Relaxed structures from a DFT study of these cases:
- butylsilane adsorbed on amorphous HfO2 with 6.7 OH per nm²
- the reaction SiH3(nBu) → SiH2(nBu)* + H* (with one of the surface's OH pulled off it and onto the Si in the product's settled form, so that the unit has no bond to the surface; SiH3(nBu) = butylsilane) on amorphous HfO2 with 6.7 OH per nm²
- the reaction O-H* + SiH3(nBu) → O-SiH2(nBu)* + H2 (SiH3(nBu) = butylsilane) on amorphous HfO2 with 6.7 OH per nm²

They can include metastable forms and reference structures, such as a clean host or a free molecule. Learned potentials proposed many of the starting structures, and made any amorphous part.

A slab (C4H26Hf28O63Si), relaxed in r2SCAN+rVV10 with the first 49 atoms held:
122
Lattice="11.0452 0 0 -0.3012 10.8186 0 0 0 35" pbc="T T F"
H 3.936 6.808 6
O 4.146 7.474 6.655
H 0.503 1.544 7.021
H 2.618 3.776 7.006
O 1.034 0.885 7.479
O 1.971 3.436 7.627
H 6.892 8.544 7.691
O 1.544 9.102 7.87
O 9.528 8.735 8.066
Hf 3.057 7.979 8.209
H 4.377 10.627 8.22
O 2.018 6.307 8.3
O 4.565 9.685 8.312
O 6.901 8.256 8.61
Hf -0.088 9.996 8.558
O 10.165 4.413 8.75
Hf 2.333 1.742 8.914
O 4.261 1.958 8.916
Hf 1.026 4.792 8.981
H 6.879 6.044 8.958
O 9.872 0.572 9.287
O 6.962 5.309 9.578
O 7.57 2.533 9.751
Hf 8.725 8.243 9.782
O 1.72 0.124 9.932
Hf 5.617 9.168 10.042
O 1.548 3.061 10.13
Hf 8.717 4.309 10.109
O 3.958 7.954 10.117
Hf 5.618 2.347 10.356
O 9.403 6.454 10.39
O 10.53 9.066 10.431
O 5.564 0.263 10.567
Hf 8.797 1.012 10.78
O 7.66 9.826 10.836
O 0.983 5.385 10.872
O 5.046 4.194 10.951
O 6.887 7.56 10.973
O 9.74 2.813 11.216
Hf 6.206 5.764 11.69
O 1.466 8.172 11.661
Hf 0.732 10.249 11.7
Hf -0.152 6.857 11.828
Hf 0.517 3.438 11.92
O 7.726 4.499 11.956
O 4.279 2.08 12.061
O 6.846 1.814 12.203
Hf 3.387 7.977 12.179
O 5.192 9.052 12.168
O 9.961 0.161 12.254
O 0.985 1.476 12.335
O 4.173 6.113 12.33
O 2.797 10.172 12.548
Hf 5.163 0.302 12.636
O 10.294 5.041 12.592
Hf 4.025 4.003 12.764
O 9.401 8.09 12.789
Hf 7.378 8.702 12.751
O 2.09 3.869 13.165
O 6.731 6.887 13.47
O 6.687 10.46 13.509
Hf 7.477 3.122 13.615
O 5.769 4.238 13.613
O 0.449 9.899 13.723
O 0.387 6.871 13.918
Hf 10.785 1.064 13.977
O 8.855 1.719 14.249
O -0.073 3.155 14.204
O 3.016 8.108 14.243
O 4.412 0.175 14.52
Hf 10.222 5.148 14.577
Hf 10.153 8.586 14.741
Hf 2.247 10.084 14.747
O 8.279 4.695 14.807
O 7.944 8.761 14.845
H 5.791 4.865 14.928
O 3.2 5.2 15.02
O 1.562 1.219 15.071
O 6.563 1.865 15.111
Hf 7.916 0.137 15.172
Hf 1.854 3.32 15.167
O 3.891 2.857 15.316
Hf 7.418 6.689 15.378
Hf 1.929 6.797 15.374
O 9.638 10.515 15.378
O 9.46 6.833 15.623
O 0.744 5.047 15.815
O 5.875 5.309 15.846
O 0.986 8.619 15.858
Hf 4.923 1.316 16.092
O 6.174 10.64 16.672
O 3.106 10.665 16.704
Hf 4.181 4.668 16.806
H 10.577 2.545 16.928
H 6.079 9.706 16.939
O 6.651 7.635 16.969
H 8.595 1.242 17.241
O 2.946 6.456 17.174
O 2.342 3.592 17.255
H 0.173 10.675 17.417
H 2.512 10.695 17.459
O 5.042 2.8 17.616
H 1.667 4.17 17.63
H 6.067 7.127 17.554
Si 9.901 1.615 17.87
H 9.12 9.429 17.9
H 3.156 6.918 17.989
H 0.297 8.313 18.241
C 10.924 0.113 18.299
H 5.496 2.815 18.46
O 4.906 5.534 18.49
H 9.225 6.997 18.509
C 9.796 9.712 18.719
H 5.635 5.196 19.012
H 0.575 0.393 19.099
H 9.518 2.394 19.079
C 10.662 8.508 19.078
C 9.837 7.264 19.375
H 10.473 6.41 19.616
H 9.145 9.959 19.567
H 0.243 8.762 19.941
H 9.162 7.429 20.22

A slab (C4H26Hf28O63Si), relaxed in r2SCAN+rVV10 with the first 49 atoms held:
122
Lattice="11.0452 0 0 -0.3012 10.8186 0 0 0 35" pbc="T T F"
H 3.936 6.808 6
O 4.146 7.474 6.655
H 0.503 1.544 7.021
H 2.618 3.776 7.006
O 1.034 0.885 7.479
O 1.971 3.436 7.627
H 6.892 8.544 7.691
O 1.544 9.102 7.87
O 9.528 8.735 8.066
Hf 3.057 7.979 8.209
H 4.377 10.627 8.22
O 2.018 6.307 8.3
O 4.565 9.685 8.312
O 6.901 8.256 8.61
Hf -0.088 9.996 8.558
O 10.165 4.413 8.75
Hf 2.333 1.742 8.914
O 4.261 1.958 8.916
Hf 1.026 4.792 8.981
H 6.879 6.044 8.958
O 9.872 0.572 9.287
O 6.962 5.309 9.578
O 7.57 2.533 9.751
Hf 8.725 8.243 9.782
O 1.72 0.124 9.932
Hf 5.617 9.168 10.042
O 1.548 3.061 10.13
Hf 8.717 4.309 10.109
O 3.958 7.954 10.117
Hf 5.618 2.347 10.356
O 9.403 6.454 10.39
O 10.53 9.066 10.431
O 5.564 0.263 10.567
Hf 8.797 1.012 10.78
O 7.66 9.826 10.836
O 0.983 5.385 10.872
O 5.046 4.194 10.951
O 6.887 7.56 10.973
O 9.74 2.813 11.216
Hf 6.206 5.764 11.69
O 1.466 8.172 11.661
Hf 0.732 10.249 11.7
Hf -0.152 6.857 11.828
Hf 0.517 3.438 11.92
O 7.726 4.499 11.956
O 4.279 2.08 12.061
O 6.846 1.814 12.203
Hf 3.387 7.977 12.179
O 5.192 9.052 12.168
O 9.961 0.161 12.255
O 0.983 1.476 12.335
O 4.174 6.113 12.33
O 2.797 10.172 12.547
Hf 5.161 0.302 12.636
O 10.295 5.04 12.592
Hf 4.022 4.006 12.76
O 9.401 8.089 12.788
Hf 7.377 8.702 12.751
O 2.09 3.863 13.167
O 6.73 6.885 13.469
O 6.685 10.46 13.51
Hf 7.476 3.121 13.616
O 5.764 4.23 13.615
O 0.45 9.899 13.723
O 0.387 6.87 13.917
Hf 10.786 1.064 13.978
O 8.856 1.718 14.249
O -0.073 3.155 14.211
O 3.017 8.108 14.242
O 4.409 0.183 14.521
Hf 10.223 5.147 14.578
Hf 10.154 8.584 14.74
Hf 2.247 10.087 14.749
O 8.278 4.695 14.805
O 7.944 8.759 14.843
H 5.789 4.861 14.93
O 3.199 5.194 15.02
O 1.564 1.217 15.071
O 6.565 1.863 15.115
Hf 7.916 0.136 15.171
Hf 1.856 3.322 15.173
O 3.889 2.855 15.341
Hf 7.417 6.687 15.377
Hf 1.931 6.798 15.374
O 9.639 10.513 15.378
O 9.459 6.832 15.622
O 0.744 5.049 15.817
O 5.875 5.306 15.847
O 0.986 8.617 15.858
Hf 4.926 1.312 16.101
O 6.175 10.632 16.671
O 3.109 10.658 16.705
Hf 4.183 4.664 16.81
H 6.081 9.697 16.935
H 10.628 2.473 16.957
O 6.649 7.632 16.968
H 8.596 1.241 17.235
O 2.953 6.458 17.17
O 2.34 3.597 17.263
H 0.125 10.559 17.445
H 2.522 10.68 17.466
O 5.052 2.798 17.625
H 1.666 4.174 17.642
H 6.067 7.124 17.553
Si 9.909 1.558 17.882
H 8.982 9.418 17.889
H 3.163 6.921 17.985
H 0.063 8.149 18.174
C 10.866 0.015 18.315
H 5.543 2.818 18.447
O 4.91 5.537 18.49
H 8.889 7.002 18.548
C 9.676 9.647 18.708
H 5.631 5.201 19.025
C 10.475 8.389 19.034
H 0.51 0.257 19.133
H 9.536 2.34 19.094
C 9.58 7.203 19.37
H 10.165 6.3 19.553
H 9.044 9.911 19.565
H 0.107 8.6 19.871
H 8.982 7.401 20.263

A slab (C4H26Hf28O63Si), relaxed in r2SCAN+rVV10 with the first 49 atoms held:
122
Lattice="11.0452 0 0 -0.3012 10.8186 0 0 0 35" pbc="T T F"
H 3.936 6.808 6
O 4.146 7.474 6.655
H 0.503 1.544 7.021
H 2.618 3.776 7.006
O 1.034 0.885 7.479
O 1.971 3.436 7.627
H 6.892 8.544 7.691
O 1.544 9.102 7.87
O 9.528 8.735 8.066
Hf 3.057 7.979 8.209
H 4.377 10.627 8.22
O 2.018 6.307 8.3
O 4.565 9.685 8.312
O 6.901 8.256 8.61
Hf -0.088 9.996 8.558
O 10.165 4.413 8.75
Hf 2.333 1.742 8.914
O 4.261 1.958 8.916
Hf 1.026 4.792 8.981
H 6.879 6.044 8.958
O 9.872 0.572 9.287
O 6.962 5.309 9.578
O 7.57 2.533 9.751
Hf 8.725 8.243 9.782
O 1.72 0.124 9.932
Hf 5.617 9.168 10.042
O 1.548 3.061 10.13
Hf 8.717 4.309 10.109
O 3.958 7.954 10.117
Hf 5.618 2.347 10.356
O 9.403 6.454 10.39
O 10.53 9.066 10.431
O 5.564 0.263 10.567
Hf 8.797 1.012 10.78
O 7.66 9.826 10.836
O 0.983 5.385 10.872
O 5.046 4.194 10.951
O 6.887 7.56 10.973
O 9.74 2.813 11.216
Hf 6.206 5.764 11.69
O 1.466 8.172 11.661
Hf 0.732 10.249 11.7
Hf -0.152 6.857 11.828
Hf 0.517 3.438 11.92
O 7.726 4.499 11.956
O 4.279 2.08 12.061
O 6.846 1.814 12.203
Hf 3.387 7.977 12.179
O 5.192 9.052 12.168
O 9.965 0.161 12.254
O 0.983 1.478 12.341
O 4.174 6.112 12.328
O 2.796 10.17 12.545
Hf 5.161 0.302 12.635
O 10.3 5.036 12.598
Hf 4.025 4.008 12.762
O 9.404 8.09 12.791
Hf 7.381 8.702 12.751
O 2.089 3.866 13.162
O 6.731 6.887 13.47
O 6.687 10.459 13.508
Hf 7.477 3.121 13.614
O 5.767 4.235 13.615
O 0.449 9.9 13.727
O 0.389 6.871 13.918
Hf 10.788 1.06 13.984
O 8.857 1.715 14.238
O -0.073 3.151 14.237
O 3.022 8.108 14.241
O 4.405 0.184 14.516
Hf 10.223 5.147 14.583
O 8.277 4.696 14.796
Hf 10.158 8.587 14.752
O 7.947 8.762 14.841
Hf 2.247 10.077 14.752
H 5.8 4.853 14.936
O 3.209 5.189 15.01
O 1.566 1.223 15.082
O 6.561 1.862 15.108
Hf 7.922 0.134 15.167
Hf 1.865 3.326 15.161
O 3.897 2.85 15.34
Hf 7.416 6.689 15.376
Hf 1.936 6.797 15.373
O 9.641 10.516 15.392
O 9.455 6.831 15.623
O 0.754 5.057 15.813
O 5.887 5.292 15.856
O 0.993 8.61 15.862
Hf 4.934 1.297 16.097
O 3.128 10.618 16.693
O 6.19 10.629 16.671
Hf 4.188 4.649 16.804
O 6.611 7.652 16.941
H 6.095 9.688 16.921
H 8.486 1.497 17.077
O 2.971 6.447 17.164
H 9.803 3.492 17.283
O 2.323 3.614 17.254
H 0.527 1.166 17.433
H 6.03 7.145 17.526
H 2.569 10.587 17.473
O 5.017 2.768 17.638
H 1.657 4.23 17.583
Si 9.442 2.218 17.962
H 3.179 6.904 17.982
C 10.968 1.219 18.347
H 5.358 2.766 18.534
O 4.897 5.493 18.507
H 10.691 0.185 18.579
H 2.636 1.453 18.618
H 5.64 5.159 19.013
H 8.674 2.551 19.193
H 0.818 2.922 19.36
C 0.738 1.836 19.491
C 2.15 1.271 19.581
H 2.095 0.186 19.733
H 0.214 1.685 20.442
H 3.096 2.989 20.489
H 3.982 1.478 20.733
C 2.983 1.918 20.677
H 2.517 1.798 21.658

A slab (C4H26Hf28O63Si), relaxed in r2SCAN+rVV10 with the first 49 atoms held:
122
Lattice="11.0452 0 0 -0.3012 10.8186 0 0 0 35" pbc="T T F"
H 3.936 6.808 6
O 4.146 7.474 6.655
H 0.503 1.544 7.021
H 2.618 3.776 7.006
O 1.034 0.885 7.479
O 1.971 3.436 7.627
H 6.892 8.544 7.691
O 1.544 9.102 7.87
O 9.528 8.735 8.066
Hf 3.057 7.979 8.209
H 4.377 10.627 8.22
O 2.018 6.307 8.3
O 4.565 9.685 8.312
O 6.901 8.256 8.61
Hf -0.088 9.996 8.558
O 10.165 4.413 8.75
Hf 2.333 1.742 8.914
O 4.261 1.958 8.916
Hf 1.026 4.792 8.981
H 6.879 6.044 8.958
O 9.872 0.572 9.287
O 6.962 5.309 9.578
O 7.57 2.533 9.751
Hf 8.725 8.243 9.782
O 1.72 0.124 9.932
Hf 5.617 9.168 10.042
O 1.548 3.061 10.13
Hf 8.717 4.309 10.109
O 3.958 7.954 10.117
Hf 5.618 2.347 10.356
O 9.403 6.454 10.39
O 10.53 9.066 10.431
O 5.564 0.263 10.567
Hf 8.797 1.012 10.78
O 7.66 9.826 10.836
O 0.983 5.385 10.872
O 5.046 4.194 10.951
O 6.887 7.56 10.973
O 9.74 2.813 11.216
Hf 6.206 5.764 11.69
O 1.466 8.172 11.661
Hf 0.732 10.249 11.7
Hf -0.152 6.857 11.828
Hf 0.517 3.438 11.92
O 7.726 4.499 11.956
O 4.279 2.08 12.061
O 6.846 1.814 12.203
Hf 3.387 7.977 12.179
O 5.192 9.052 12.168
O 9.96 0.161 12.255
O 0.984 1.475 12.335
O 4.174 6.113 12.33
O 2.798 10.171 12.546
Hf 5.161 0.302 12.636
O 10.293 5.04 12.59
Hf 4.024 4.004 12.764
O 9.401 8.091 12.788
Hf 7.378 8.702 12.752
O 2.09 3.868 13.165
O 6.732 6.887 13.471
O 6.686 10.46 13.511
Hf 7.476 3.121 13.617
O 5.767 4.234 13.615
O 0.45 9.901 13.723
O 0.386 6.869 13.916
Hf 10.783 1.064 13.977
O -0.074 3.155 14.204
O 3.016 8.108 14.241
O 8.855 1.718 14.254
O 4.407 0.183 14.518
Hf 10.22 5.146 14.576
Hf 10.155 8.586 14.741
Hf 2.247 10.08 14.746
O 8.277 4.694 14.807
O 7.944 8.761 14.845
H 5.79 4.863 14.935
O 3.201 5.199 15.019
O 1.558 1.221 15.075
O 6.565 1.864 15.117
Hf 7.916 0.133 15.173
Hf 1.854 3.32 15.167
O 3.889 2.856 15.326
Hf 7.416 6.69 15.381
Hf 1.928 6.794 15.373
O 9.641 10.515 15.378
O 9.458 6.833 15.621
O 0.742 5.047 15.812
O 5.875 5.306 15.852
O 0.985 8.616 15.852
Hf 4.924 1.312 16.096
O 6.172 10.633 16.668
O 3.113 10.652 16.701
Hf 4.178 4.664 16.809
H 10.388 2.694 16.939
H 6.078 9.698 16.935
O 6.64 7.64 16.964
O 2.945 6.456 17.172
H 0.673 0.22 17.321
H 8.613 1.13 17.323
O 2.332 3.592 17.257
H 2.537 10.665 17.472
O 5.037 2.795 17.622
H 1.658 4.176 17.627
H 6.058 7.133 17.551
H 9.683 9.393 17.845
Si 9.882 1.676 17.898
H 3.141 6.912 17.994
C 0.097 0.343 18.244
H 10.454 7.044 18.201
H 1.096 8.845 18.279
H 5.484 2.808 18.469
O 4.892 5.526 18.499
C 10.273 9.806 18.672
H 0.785 0.731 19.006
H 5.609 5.181 19.033
H 9.455 2.384 19.136
C 0.322 8.809 19.051
C -0.197 7.382 19.164
H 0.594 6.691 19.464
H 9.574 9.917 19.51
H 10.043 7.306 19.898
H 0.784 9.125 19.994

A slab (C4H26Hf28O63Si), relaxed in r2SCAN+rVV10 with the first 49 atoms held:
122
Lattice="11.0452 0 0 -0.3012 10.8186 0 0 0 35" pbc="T T F"
H 3.936 6.808 6
O 4.146 7.474 6.655
H 0.503 1.544 7.021
H 2.618 3.776 7.006
O 1.034 0.885 7.479
O 1.971 3.436 7.627
H 6.892 8.544 7.691
O 1.544 9.102 7.87
O 9.528 8.735 8.066
Hf 3.057 7.979 8.209
H 4.377 10.627 8.22
O 2.018 6.307 8.3
O 4.565 9.685 8.312
O 6.901 8.256 8.61
Hf -0.088 9.996 8.558
O 10.165 4.413 8.75
Hf 2.333 1.742 8.914
O 4.261 1.958 8.916
Hf 1.026 4.792 8.981
H 6.879 6.044 8.958
O 9.872 0.572 9.287
O 6.962 5.309 9.578
O 7.57 2.533 9.751
Hf 8.725 8.243 9.782
O 1.72 0.124 9.932
Hf 5.617 9.168 10.042
O 1.548 3.061 10.13
Hf 8.717 4.309 10.109
O 3.958 7.954 10.117
Hf 5.618 2.347 10.356
O 9.403 6.454 10.39
O 10.53 9.066 10.431
O 5.564 0.263 10.567
Hf 8.797 1.012 10.78
O 7.66 9.826 10.836
O 0.983 5.385 10.872
O 5.046 4.194 10.951
O 6.887 7.56 10.973
O 9.74 2.813 11.216
Hf 6.206 5.764 11.69
O 1.466 8.172 11.661
Hf 0.732 10.249 11.7
Hf -0.152 6.857 11.828
Hf 0.517 3.438 11.92
O 7.726 4.499 11.956
O 4.279 2.08 12.061
O 6.846 1.814 12.203
Hf 3.387 7.977 12.179
O 5.192 9.052 12.168
O 9.964 0.162 12.254
O 0.983 1.48 12.343
O 4.173 6.112 12.329
O 2.795 10.171 12.543
Hf 5.161 0.301 12.636
O 10.297 5.037 12.593
Hf 4.025 4.005 12.765
O 9.402 8.089 12.792
Hf 7.378 8.702 12.752
O 2.087 3.872 13.162
O 6.73 6.887 13.47
O 6.686 10.46 13.508
Hf 7.478 3.118 13.616
O 5.771 4.237 13.61
O 0.45 9.901 13.726
O 0.391 6.872 13.915
Hf 10.784 1.061 13.985
O 8.853 1.712 14.247
O -0.078 3.154 14.234
O 3.021 8.111 14.243
O 4.404 0.172 14.518
Hf 10.225 5.15 14.575
Hf 10.157 8.587 14.748
O 8.282 4.694 14.803
O 7.943 8.759 14.846
Hf 2.242 10.08 14.753
H 5.799 4.855 14.926
O 3.211 5.2 15.014
O 1.559 1.226 15.082
O 6.559 1.861 15.108
Hf 7.917 0.129 15.176
Hf 1.862 3.324 15.159
O 3.897 2.858 15.31
Hf 7.418 6.686 15.376
Hf 1.934 6.8 15.374
O 9.643 10.511 15.383
O 9.46 6.831 15.621
O 0.758 5.056 15.803
O 5.885 5.295 15.847
O 0.99 8.613 15.862
Hf 4.921 1.309 16.088
O 6.148 10.618 16.659
O 3.099 10.662 16.704
Hf 4.188 4.66 16.799
H 6.051 9.68 16.912
H 8.543 1.426 17.013
O 6.638 7.625 16.965
O 2.335 3.593 17.249
O 2.959 6.445 17.175
H 10.355 3.684 17.316
H 2.494 10.703 17.45
H 6.057 7.112 17.548
O 5.029 2.783 17.621
H 1.67 4.191 17.612
H 0.263 1.336 17.807
H 3.176 6.913 17.984
H 9.707 5.969 18.07
H 8.64 10.113 18.091
Si 8.989 0.762 18.281
H 8.914 3.604 18.299
C 9.988 3.827 18.34
H 5.405 2.779 18.502
O 4.927 5.515 18.487
C 10.693 1.398 18.714
C 10.191 5.276 18.759
H 0.209 5.533 18.778
H 5.68 5.168 18.967
H 7.982 1.165 19.301
C 10.692 2.832 19.259
H 0.101 0.713 19.438
H 0.682 3.156 19.415
H 9.792 5.452 19.761
H 10.213 2.855 20.244

A slab (C4H26Hf28O63Si), relaxed in r2SCAN+rVV10 with the first 49 atoms held:
122
Lattice="11.0452 0 0 -0.3012 10.8186 0 0 0 35" pbc="T T F"
H 3.936 6.808 6
O 4.146 7.474 6.655
H 0.503 1.544 7.021
H 2.618 3.776 7.006
O 1.034 0.885 7.479
O 1.971 3.436 7.627
H 6.892 8.544 7.691
O 1.544 9.102 7.87
O 9.528 8.735 8.066
Hf 3.057 7.979 8.209
H 4.377 10.627 8.22
O 2.018 6.307 8.3
O 4.565 9.685 8.312
O 6.901 8.256 8.61
Hf -0.088 9.996 8.558
O 10.165 4.413 8.75
Hf 2.333 1.742 8.914
O 4.261 1.958 8.916
Hf 1.026 4.792 8.981
H 6.879 6.044 8.958
O 9.872 0.572 9.287
O 6.962 5.309 9.578
O 7.57 2.533 9.751
Hf 8.725 8.243 9.782
O 1.72 0.124 9.932
Hf 5.617 9.168 10.042
O 1.548 3.061 10.13
Hf 8.717 4.309 10.109
O 3.958 7.954 10.117
Hf 5.618 2.347 10.356
O 9.403 6.454 10.39
O 10.53 9.066 10.431
O 5.564 0.263 10.567
Hf 8.797 1.012 10.78
O 7.66 9.826 10.836
O 0.983 5.385 10.872
O 5.046 4.194 10.951
O 6.887 7.56 10.973
O 9.74 2.813 11.216
Hf 6.206 5.764 11.69
O 1.466 8.172 11.661
Hf 0.732 10.249 11.7
Hf -0.152 6.857 11.828
Hf 0.517 3.438 11.92
O 7.726 4.499 11.956
O 4.279 2.08 12.061
O 6.846 1.814 12.203
Hf 3.387 7.977 12.179
O 5.192 9.052 12.168
O 9.96 0.161 12.255
O 0.984 1.475 12.335
O 4.174 6.112 12.329
O 2.797 10.171 12.547
Hf 5.162 0.302 12.636
O 10.293 5.041 12.59
Hf 4.024 4.005 12.763
O 9.401 8.091 12.788
Hf 7.378 8.702 12.751
O 2.091 3.867 13.164
O 6.732 6.887 13.471
O 6.686 10.46 13.511
Hf 7.476 3.121 13.617
O 5.767 4.234 13.615
O 0.45 9.901 13.723
O 0.387 6.869 13.916
Hf 10.783 1.064 13.976
O -0.074 3.155 14.203
O 3.016 8.107 14.242
O 8.855 1.718 14.254
O 4.408 0.181 14.519
Hf 10.22 5.147 14.575
Hf 10.154 8.586 14.741
Hf 2.247 10.081 14.746
O 8.277 4.694 14.806
O 7.945 8.761 14.844
H 5.79 4.862 14.933
O 3.2 5.197 15.02
O 1.559 1.221 15.074
O 6.565 1.864 15.117
Hf 7.917 0.133 15.173
Hf 1.854 3.321 15.167
O 3.889 2.856 15.328
Hf 7.416 6.689 15.38
Hf 1.928 6.795 15.373
O 9.641 10.515 15.379
O 9.458 6.832 15.621
O 0.742 5.047 15.813
O 5.874 5.306 15.851
O 0.985 8.616 15.853
Hf 4.925 1.312 16.096
O 6.174 10.635 16.67
O 3.113 10.654 16.703
Hf 4.179 4.664 16.809
H 10.385 2.697 16.92
H 6.083 9.7 16.937
O 6.64 7.64 16.963
O 2.945 6.455 17.173
H 0.68 0.23 17.321
H 8.621 1.128 17.329
O 2.332 3.592 17.258
H 6.053 7.134 17.545
H 2.533 10.672 17.47
O 5.039 2.795 17.622
H 1.659 4.175 17.629
Si 9.888 1.687 17.894
H 9.691 9.409 17.89
H 3.146 6.915 17.991
C 0.112 0.364 18.247
H 10.451 7.056 18.3
H 1.101 8.851 18.267
H 5.49 2.811 18.467
O 4.9 5.528 18.495
C 10.297 9.831 18.7
H 0.805 0.767 18.998
H 5.631 5.194 19.017
H 9.463 2.408 19.125
C 0.354 8.84 19.068
C -0.166 7.419 19.238
H 0.631 6.733 19.532
H 9.617 9.952 19.552
H 10.098 7.37 20.001
H 0.85 9.179 19.985

A slab (C4H26Hf28O63Si), relaxed in r2SCAN+rVV10 with the first 49 atoms held:
122
Lattice="11.0452 0 0 -0.3012 10.8186 0 0 0 35" pbc="T T F"
H 3.936 6.808 6
O 4.146 7.474 6.655
H 0.503 1.544 7.021
H 2.618 3.776 7.006
O 1.034 0.885 7.479
O 1.971 3.436 7.627
H 6.892 8.544 7.691
O 1.544 9.102 7.87
O 9.528 8.735 8.066
Hf 3.057 7.979 8.209
H 4.377 10.627 8.22
O 2.018 6.307 8.3
O 4.565 9.685 8.312
O 6.901 8.256 8.61
Hf -0.088 9.996 8.558
O 10.165 4.413 8.75
Hf 2.333 1.742 8.914
O 4.261 1.958 8.916
Hf 1.026 4.792 8.981
H 6.879 6.044 8.958
O 9.872 0.572 9.287
O 6.962 5.309 9.578
O 7.57 2.533 9.751
Hf 8.725 8.243 9.782
O 1.72 0.124 9.932
Hf 5.617 9.168 10.042
O 1.548 3.061 10.13
Hf 8.717 4.309 10.109
O 3.958 7.954 10.117
Hf 5.618 2.347 10.356
O 9.403 6.454 10.39
O 10.53 9.066 10.431
O 5.564 0.263 10.567
Hf 8.797 1.012 10.78
O 7.66 9.826 10.836
O 0.983 5.385 10.872
O 5.046 4.194 10.951
O 6.887 7.56 10.973
O 9.74 2.813 11.216
Hf 6.206 5.764 11.69
O 1.466 8.172 11.661
Hf 0.732 10.249 11.7
Hf -0.152 6.857 11.828
Hf 0.517 3.438 11.92
O 7.726 4.499 11.956
O 4.279 2.08 12.061
O 6.846 1.814 12.203
Hf 3.387 7.977 12.179
O 5.192 9.052 12.168
O 9.955 0.178 12.266
O 0.986 1.487 12.348
O 4.176 6.121 12.343
O 2.785 10.192 12.55
Hf 5.159 0.302 12.641
O 10.289 5.042 12.591
Hf 7.382 8.695 12.749
Hf 4.041 3.971 12.814
O 9.402 8.101 12.813
O 2.077 3.973 13.155
O 6.748 6.883 13.453
O 6.708 10.458 13.49
Hf 7.478 3.135 13.588
O 5.806 4.312 13.609
O 0.439 9.91 13.73
O 0.401 6.866 13.912
Hf 10.777 1.066 13.993
O -0.061 3.157 14.206
O 3.004 8.123 14.241
O 8.855 1.743 14.31
O 4.462 0.062 14.539
Hf 10.262 5.144 14.576
O 8.305 4.707 14.811
Hf 10.157 8.608 14.763
Hf 2.245 10.093 14.762
H 5.738 4.985 14.92
O 7.898 8.729 14.891
O 6.506 1.877 14.968
O 3.875 2.824 14.974
O 1.549 1.23 15.074
Hf 1.882 3.329 15.125
O 3.231 5.259 15.087
Hf 7.878 0.152 15.16
Hf 7.5 6.63 15.32
Hf 1.925 6.814 15.366
O 9.595 10.513 15.387
O 9.509 6.83 15.619
O 0.77 5.034 15.825
O 5.855 5.439 15.835
O 0.978 8.639 15.864
Hf 4.877 1.408 15.995
O 6.523 0.116 16.747
O 3.081 10.781 16.697
Hf 4.204 4.842 16.892
H 7.049 7.27 17.049
O 2.471 3.569 17.191
O 2.929 6.583 17.204
H 10.351 1.763 17.283
H 2.768 0.075 17.428
O 5.074 2.929 17.446
H 6.106 10.194 17.39
H 1.749 4.046 17.619
H 6.42 8.173 17.798
H -0.225 10.26 17.839
H 0.954 1.783 17.912
H 2.979 7.12 17.996
H 8.714 0.006 18.11
C 10.963 1.565 18.171
H 5.635 3.017 18.22
O 6.09 8.858 18.467
C 10.788 0.124 18.629
O 4.936 5.414 18.618
H 9.166 8.479 18.731
H 10.654 2.268 18.95
H 5.204 6.24 19.023
C 9.041 10.63 18.989
C 8.809 9.198 19.48
H 0.077 10.751 19.502
H 9 0.521 19.753
Si 7.017 8.822 19.842
H 9.4 9.011 20.385
H 6.89 7.482 20.484
H 6.438 9.848 20.745
